orthorhombic CrS (chromium sulfide) (Cmcm) was studied in HSE06 hybrid DFT, where its calculated smallest direct gap equals 1.73 eV.
Within r2SCAN meta-GGA, trigonal Fe2SnGe (iron tin germanide) (P-3m1) is found to have a formation energy of 0.0 eV per atom.
rhombohedral Ca3IrO6 (calcium iridium oxide) (R-3) was studied in r2SCAN meta-GGA, where its net magnetic moment per magnetic atom with unconstrained spin directions equals 0.00 Bohr magnetons.
Within r2SCAN+rVV10, triclinic Br6SiYb (P-1) (remark: the magnetic order is undecided) is found to have a magnetic moment of 0.1 Bohr magnetons per atom.